Simulation summary

We ran an optimally tuned hybrid (PBE-based) on Ca5O8Cl2 in No. 5 and found that its calculated smallest vertical gap minus fundamental gap at the optimally tuned hybrid level is 0.02 eV, its tuned short-range exact-exchange mixing parameter is 38.4 % and its second central moment of the Wannier function used in the tuning procedure is 1.78 Å².
We ran an optimally tuned hybrid (PBE-based, with a spin-orbit correction) on monoclinic hafnium(IV) oxide and found that its calculated smallest vertical gap minus fundamental gap at the optimally tuned hybrid level is 0.08 eV.
When aluminium oxide hydroxide (AlO(OH)) in No. 31 is calculated with an optimally tuned hybrid (PBE-based), the calculated smallest vertical gap minus fundamental gap at the optimally tuned hybrid level is 0.00 eV, the tuned short-range exact-exchange mixing parameter is 35.0 % and the second central moment of the Wannier function used in the tuning procedure is 0.88 Å².
We ran an optimally tuned hybrid (PBE-based, with a spin-orbit correction) on ordered Cd0.75Zn0.25S in No. 215 and found that its calculated smallest vertical gap minus fundamental gap at the optimally tuned hybrid level is 0.00 eV.